| Formula | Space group | System | Functional | Result |
|---|---|---|---|---|
| NaInSn2 | P212121 | - | r2SCAN | formation energy -0.21 eV per atom |
| W2CrB6 | P6/mmm | - | r2SCAN | formation energy -0.18 eV per atom |
| Tl$_2$CdF$_4$ | #55 | - | r2SCAN | net magnetic moment 0.00 μB per atom |
| TlBaLaCuO$_5$ | #129 | double counting: following, kelvin: 600 | PBEsol+DMFT at 600 K, paramagnetic | paramagnet's gap by DMFT 0.0 eV; mass enhancement by DMFT 3.2; electronic heat capacity coefficient γ by DMFT, per formula unit 8.7 mJ/(mol K²); paramagnet's largest lasting local moment along one axis by DMFT 0.4 μB; largest instantaneous local moment along one axis by DMFT 0.85 μB |